rev-vdW-DF2 run on VTe2 [R3m], two-dimensional crystal, 4 monolayers finished: density of states within about 0.2 eV of the Fermi level = 0.407 states/eV per atom, spin polarisation near the Fermi level = -39.08 %, largest spin moment on one atom = 0.921 μB